Simulation summary

compound, space group, case, method, result
Ca2ZrTiO4S2, I4mm, -, MACE-MPA-0 (machine-learned potential), arithmetic mean of the Voigt and Reuss shear moduli 41.26 GPa; E_VRH 106.9 GPa; elastic stiffness constant C11 194.3 GPa; elastic stiffness constant C12 47.04 GPa; elastic stiffness constant C13 56.68 GPa; elastic stiffness constant C33 102.8 GPa
Li7TaO6, R3, -, PBEsol, arithmetic mean of the Voigt and Reuss shear moduli 60.32 GPa; E_VRH 150.4 GPa; elastic stiffness constant C11 164.2 GPa; elastic stiffness constant C12 61.46 GPa; elastic stiffness constant C13 64.66 GPa
lithium lead iodide, Pm-3m, -, PET-OMAD-S (machine-learned potential), arithmetic mean of the Voigt and Reuss shear moduli 5.30 GPa; E_VRH 14.42 GPa; elastic stiffness constant C11 43.94 GPa; elastic stiffness constant C12 3.84 GPa; elastic stiffness constant C44 1.17 GPa; isotropic Poisson ratio (VRH) 0.360
ScAlAs2, R3m, -, PET-OMat-S (machine-learned potential), arithmetic mean of the Voigt and Reuss shear moduli 15.14 GPa; E_VRH 41.75 GPa; elastic stiffness constant C11 83.58 GPa; elastic stiffness constant C12 37.94 GPa; elastic stiffness constant C13 42.19 GPa; elastic stiffness constant C33 110.3 GPa
KBa4Sb3O, I4/mcm, -, r²SCAN+D3(BJ)-ATM, arithmetic mean of the Voigt and Reuss shear moduli 19.05 GPa; E_VRH 46.88 GPa; elastic stiffness constant C11 56.06 GPa; elastic stiffness constant C12 12.36 GPa; elastic stiffness constant C13 17.96 GPa
CdI2-type hafnium diselenide, -, -, PBE+D3(BJ), arithmetic mean of the Voigt and Reuss shear moduli 27.17 GPa; E_VRH 65.41 GPa; elastic stiffness constant C11 120.4 GPa; elastic stiffness constant C12 23.57 GPa; elastic stiffness constant C13 8.94 GPa
ScAl2, Fd-3m, on the lattice of ScCo2, PET-OMat-S (machine-learned potential), arithmetic mean of the Voigt and Reuss shear moduli 153.6 GPa; E_VRH 381.3 GPa; elastic stiffness constant C11 453.7 GPa; elastic stiffness constant C12 142.0 GPa; elastic stiffness constant C44 152.1 GPa; isotropic Poisson ratio (VRH) 0.241
InGa4AsSb4, R3m, -, PET-OMat-S (machine-learned potential), arithmetic mean of the Voigt and Reuss shear moduli 24.91 GPa; E_VRH 62.66 GPa; elastic stiffness constant C11 78.45 GPa; elastic stiffness constant C12 26.95 GPa; elastic stiffness constant C13 21.80 GPa; elastic stiffness constant C33 90.06 GPa